PET-OMAD-S (machine-learned potential) run on Ga4NP3 (space group P-4m2) finished: lowest optical phonon at the zone centre (negative if imaginary) = 81.27 cm⁻¹
rVV10 run on trigonal Ge2Y2O5 (space group P-3m1) finished: lowest optical phonon at the zone centre (negative if imaginary) = -184.0 cm⁻¹
PET-MAD-S 1.6 (machine-learned potential) run on rhombohedral ordered Cd0.5Hg0.5S (space group R3m), +1% uniaxial strain along [11-20], other dimensions held finished: lowest optical phonon at the zone centre (negative if imaginary) = 27.00 cm⁻¹
DFT-PBE run on sinoite (Si2N2O), +1% uniaxial strain along [100] finished: lowest optical phonon at the zone centre (negative if imaginary) = 179.2 cm⁻¹
PET-OMat-S (machine-learned potential) run on orthorhombic ZrNbW2N4 (space group Pmm2) finished: lowest optical phonon at the zone centre (negative if imaginary) = 153.8 cm⁻¹
rev-vdW-DF2 run on orthorhombic BVO4 (space group Cmmm) finished: lowest optical phonon at the zone centre (negative if imaginary) = -458.0 cm⁻¹
PET-OMAD-S (machine-learned potential) run on monoclinic Mg6S3Se2Te (space group Cm) finished: lowest optical phonon at the zone centre (negative if imaginary) = 40.18 cm⁻¹
DFT-PBEsol run on GaB2N3 (space group Imm2), +1.6% biaxial strain in the (001) plane, other dimensions held finished: lowest optical phonon at the zone centre (negative if imaginary) = 278.6 cm⁻¹, mean electronic relative permittivity = 5.281, long-wavelength refractive index (mean over directions) = 2.298
DFT-PBE run on rhombohedral ordered AlAs0.75Sb0.25 (space group R3m), at 2 GPa finished: lowest optical phonon at the zone centre (negative if imaginary) = 46.60 cm⁻¹
PET-OMat-S (machine-learned potential) run on cubic ordered Ba0.5Sr0.5CrO3 (space group Fm-3m) (remark: not the ground state) finished: lowest optical phonon at the zone centre (negative if imaginary) = -387.0 cm⁻¹
DFT-PBE run on InAlO3 (space group R3m) finished: lowest optical phonon at the zone centre (negative if imaginary) = 176.6 cm⁻¹, mean electronic relative permittivity = 4.030, long-wavelength refractive index (mean over directions) = 2.007, birefringence (extraordinary less ordinary index) = -0.065
optB88-vdW run on CuIn2Sn2 (space group I4/mmm) finished: lowest optical phonon at the zone centre (negative if imaginary) = 19.29 cm⁻¹
DFT-PBEsol run on tetragonal NaZn2Ge2 (space group I4/mmm), +2% uniaxial strain along [001], other dimensions held finished: lowest optical phonon at the zone centre (negative if imaginary) = 54.58 cm⁻¹
DFT-PBE run on monoclinic ordered GeS0.5Te0.5 (space group Pm), -1.6% biaxial strain in the (001) plane finished: lowest optical phonon at the zone centre (negative if imaginary) = 57.62 cm⁻¹
MACE-MPA-0 (machine-learned potential) run on TiSiN (space group I41md) finished: lowest optical phonon at the zone centre (negative if imaginary) = -341.2 cm⁻¹
GFN1-xTB (tight binding) run on dhcp Pd, +1% biaxial strain in the (0001) plane finished: lowest optical phonon at the zone centre (negative if imaginary) = 33.44 cm⁻¹
DFT (LDA) run on cubic LiBiHf2O6 (space group Fm-3m) finished: lowest optical phonon at the zone centre (negative if imaginary) = -301.1 cm⁻¹
SevenNet-l3i5 (machine-learned potential) run on WSe2, 2D form, +1% biaxial strain in its plane finished: lowest optical phonon at the zone centre (negative if imaginary) = 127.2 cm⁻¹
DFT-PBEsol run on monoclinic ordered TiSi0.5Ge0.5 (space group P2/m) finished: lowest optical phonon at the zone centre (negative if imaginary) = 101.0 cm⁻¹
DFT-PBE run on KO3Br (space group R3m) finished: lowest optical phonon at the zone centre (negative if imaginary) = 66.84 cm⁻¹, mean electronic relative permittivity = 2.721, long-wavelength refractive index (mean over directions) = 1.650, birefringence (extraordinary less ordinary index) = -0.141 [expt.: refractive index = 1.599 (trigonal, at 589 nm, along c)]
BLYP run on trigonal Pb3MgNb2O9 (space group P-3m1) finished: lowest optical phonon at the zone centre (negative if imaginary) = -96.68 cm⁻¹
SevenNet-l3i5 (machine-learned potential) run on rhombohedral Sc3AlO6 (space group R3) finished: lowest optical phonon at the zone centre (negative if imaginary) = 198.9 cm⁻¹
DFT (LDA) run on BN (space group Fmm2), -0.75% biaxial strain in the (010) plane finished: lowest optical phonon at the zone centre (negative if imaginary) = 750.0 cm⁻¹
MACE-MPA-0 (machine-learned potential) run on monoclinic ordered PtGe0.25Si0.75 (space group Pm) finished: lowest optical phonon at the zone centre (negative if imaginary) = 21.74 cm⁻¹
DFT-PBEsol run on hexagonal Al2CO (space group P-6m2), at 6 GPa finished: lowest optical phonon at the zone centre (negative if imaginary) = 307.8 cm⁻¹, mean electronic relative permittivity = 5.207, long-wavelength refractive index (mean over directions) = 2.282 [expt.: Al2CO (hexagonal, P63mc) at ambient pressure: refractive index = 2.16 (at 589 nm, along c)]
DFT-PBEsol run on orthorhombic ordered In0.5Ga0.5As0.5Sb0.5 (space group Pmm2), +3% biaxial strain in the (001) plane, other dimensions held finished: lowest optical phonon at the zone centre (negative if imaginary) = 52.79 cm⁻¹
PBEsol+D3(BJ) run on wurtzite CdSe (space group P63mc), +1% uniaxial strain along [0001], other dimensions held finished: lowest optical phonon at the zone centre (negative if imaginary) = 21.31 cm⁻¹
DFT-PBEsol run on double perovskite Ba2ZnMoO6 finished: lowest optical phonon at the zone centre (negative if imaginary) = 117.9 cm⁻¹, mean electronic relative permittivity = 5.401, long-wavelength refractive index (mean over directions) = 2.324, birefringence (extraordinary less ordinary index) = 0.000
DFT-PBE run on AgScF4 (space group R-3m) finished: lowest optical phonon at the zone centre (negative if imaginary) = 73.11 cm⁻¹
GFN1-xTB (tight binding) run on rhombohedral B2NP (space group R3m), -1.6% biaxial strain in the (0001) plane finished: lowest optical phonon at the zone centre (negative if imaginary) = 280.7 cm⁻¹
PET-MAD-S 1.6 (machine-learned potential) run on rhombohedral ordered AlP0.5Sb0.5 (space group R3m), +1.6% biaxial strain in the (0001) plane, other dimensions held finished: lowest optical phonon at the zone centre (negative if imaginary) = 77.15 cm⁻¹
PET-OMat-S (machine-learned potential) run on tetragonal Ag2CoSn (space group P4/nmm) finished: lowest optical phonon at the zone centre (negative if imaginary) = 58.31 cm⁻¹